Calculated properties

compound & space group & functional & result & experiment \\
\hline
Zn2MnSnO6 & P1 & r2SCAN+U+rVV10 & theoretical density 6.12 g/cc; energy relative to competing phases 52 meV/atom & - \\
trigonal Al3NTe3 & #164 & r2SCAN+rVV10 & theoretical density 4.53 g/cc; energy relative to competing phases 313 meV/atom; cohesive energy (E_coh) 3.90 eV atom⁻¹ & - \\
monoclinic Au2Cu3Ti & #12 & r2SCAN & theoretical density 12.30 g/cc; cohesive energy (E_coh) 4.08 eV atom⁻¹; electronic DOS g(EF) 0.378 per eV per atom & - \\
hexagonal PSc & #194 & r2SCAN+rVV10 & theoretical density 2.76 g/cc; energy relative to competing phases 255 meV/atom; cohesive energy (E_coh) 5.33 eV atom⁻¹; electronic DOS g(EF) 0.05 per eV per atom & PSc (Fm-3m): density 3.28 g/cm³ (X-ray), cohesive energy 1062 kJ/mol (heats of formation) \\